* C14H14ClNO2S [P-1]: r2SCAN with spin–orbit coupling valence-band spin splitting 0.00 meV, valence-band linear Rashba/Dresselhaus spin-splitting coefficient 0.00 eV Å, conduction-band spin splitting Δc 0.00 meV, conduction band spin splitting parameter αc 0.00 eV Å
* Zr2ON2 [P1]: r2SCAN with spin–orbit coupling valence-band spin splitting 10 meV, conduction-band spin splitting Δc 0.00 meV
* FrCeCl5 [Immm]: r2SCAN with spin–orbit coupling valence-band spin splitting 0.00 meV, valence-band linear Rashba/Dresselhaus spin-splitting coefficient 0.00 eV Å, conduction-band spin splitting Δc 0.00 meV, conduction band spin splitting parameter αc 0.00 eV Å
* magnesium sulfide [R3m]: r2SCAN with spin–orbit coupling valence-band spin splitting 0.00 meV, conduction-band spin splitting Δc 0.00 meV
* RbAl(SeO3)(SeO4) [R-3m]: r2SCAN with spin–orbit coupling valence-band spin splitting 0.00 meV, valence-band linear Rashba/Dresselhaus spin-splitting coefficient 0.00 eV Å, conduction-band spin splitting Δc 0.00 meV, conduction band spin splitting parameter αc 0.00 eV Å
* InSb2Se4Br [C2/m]: r2SCAN with spin–orbit coupling valence-band spin splitting 0.00 meV, valence-band linear Rashba/Dresselhaus spin-splitting coefficient 0.00 eV Å, conduction-band spin splitting Δc 0.00 meV, conduction band spin splitting parameter αc 0.00 eV Å
* Li8GeO6 [P63cm]: r2SCAN with spin–orbit coupling valence-band spin splitting 0.00 meV, conduction-band spin splitting Δc 0.00 meV
* Tl3Hg2ZnF9 (thallium mercury zinc fluoride) [P-3m1]: r2SCAN with spin–orbit coupling valence-band spin splitting 0.00 meV, valence-band linear Rashba/Dresselhaus spin-splitting coefficient 0.00 eV Å, conduction-band spin splitting Δc 0.00 meV, conduction band spin splitting parameter αc 0.00 eV Å